With B3LYP, we obtain for Zr2GeSiO8 (space group Cmm2) a calculated energy band gap of 4.61 eV.

Calculations on RhPt intermetallic (space group P4/mmm) (+1.6% biaxial strain in the (110) plane, other dimensions held) with optB88-vdW yield a calculated energy band gap of 0.00 eV.